Compound & Space group & Case & Functional & Remark & Interaction energy of the pair (negative for attraction) [eV] \\
\hline
Bi2Si3O8Br & P1 & middle pair & BEEF-vdW & doubtful: it includes the strain energy of another functional's geometry & -3.674 \\
In8P2SnAs5 & P2 & close pair & DFT (r2SCAN) & doubtful & -0.363 \\
Re2Hf13Te10 & C2/m & middle pair & rVV10 & doubtful & 0.366 \\
Ti11SbAl4C8 & Aem2 & far pair & hybrid DFT (HSE06) & doubtful: it includes the strain energy of another functional's geometry & 0.156 \\
Si6Ge5S & Cm & close pair & DFT-LDA & doubtful: it includes the strain energy of another functional's geometry & -1.069 \\
Al3PtIr14 & Pm & far pair & r2SCAN+SOC & doubtful: it includes the strain energy of another functional's geometry & 0.098 \\
SnPd7Te8 & P3m1 & close pair & DFT (r2SCAN) & doubtful & -0.219 \\
Ga2Al10SiAs5Sb6 & P3m1 & middle pair & PET-OMat-S (machine-learned potential) & doubtful: the cells may differ in a second way, such as a distortion that only some of them made, so their differences needn't come from the stated change & 0.129 \\
W4Sn2TeS7Se4 & P1 & close pair & optB88-vdW & doubtful: it includes the strain energy of another functional's geometry & 0.656 \\
Ga6CdN2P5 & C2 & far pair & optPBE-vdW & doubtful: it includes the strain energy of another functional's geometry & -0.141 \\
Ta6SbAs8P3 & Cm & middle pair & DFT (PBEsol) & doubtful: the reference from which the result counts may be unsound & -0.089 \\
Sn2Hg2Cu4Te7I & P1 & middle pair & SevenNet-0 (machine-learned potential) & doubtful & 0.020 \\
Al8RhNi7 & I4/mmm & close pair & DFT (PBEsol) & doubtful & -0.018 \\
BiGa8Se7 & Aem2 & far pair & r2SCAN+D3(BJ)-ATM & doubtful: the cell, or its vacuum, may be too small for this result & -0.035 \\
Au16Fe2Ti9 & C2/m & far pair & PET-OMat-S (machine-learned potential) & - & 0.281 \\
Nb16Mg2C9 & Cm & far pair & DFT (r2SCAN) & doubtful & -0.188 \\
Ba4Te2PS7 & P1 & far pair & BEEF-vdW & doubtful: it includes the strain energy of another functional's geometry & -2.377 \\
PbCa10Sb5 & Amm2 & far pair & DFT-LDA & doubtful: it includes the strain energy of another functional's geometry & -0.064 \\
ZnIn6P5As2 & C2 & far pair & DFT-LDA & doubtful: it includes the strain energy of another functional's geometry & 0.050 \\
Sn16Ga2Ag9 & Cm & close pair & hybrid DFT (HSE06) & doubtful: it includes the strain energy of another functional's geometry & -0.052 \\
GaInSc4ON5 & Cm & far pair & r2SCAN+rVV10 & - & 0.196 \\
Al4ReNb11 & P1 & middle pair & PET-OMat-S (machine-learned potential) & - & 0.161 \\
Nb12Al13Co & P1 & middle pair & HSEsol & doubtful: it includes the strain energy of another functional's geometry & 0.394 \\
Hf7PdN8 & P1 & middle pair & PET-OMat-S (machine-learned potential) & doubtful: a label or description may not fit the structure that was computed & -0.374 \\
Ti7AgZn6O21 & P1 & close pair & DFT (r2SCAN) & - & -0.293 \\
W4Ta2PS9Se2 & P1 & close pair & MACE-MPA-0 (machine-learned potential) & doubtful: it includes the strain energy of another functional's geometry & -0.093 \\
Ag9Au2Pt16 & Cm & middle pair & hybrid DFT (HSE06) & doubtful: it includes the strain energy of another functional's geometry & 0.012 \\
Mg5Pt20Zn13Sn2 & C2/m & middle pair & DFT (r2SCAN) & doubtful & -0.005 \\
In3PdTi2Zr10 & P4mm & middle pair & r2SCAN+SOC & doubtful: it includes the strain energy of another functional's geometry & -0.254 \\
Zn2Pd4Pt2TaSc7 & R3m & far pair & DFT (PBEsol) & doubtful: the cells may differ in a second way, such as a distortion that only some of them made, so their differences needn't come from the stated change & -0.392 \\
ordered Hf1.75Ti0.25Ir & Cm & far pair & hybrid DFT (HSE06) & doubtful: it includes the strain energy of another functional's geometry & -0.475 \\
Mo2Ta2Si2BC5 & Cm & close pair & HSE12s & doubtful: it includes the strain energy of another functional's geometry & -6.250 \\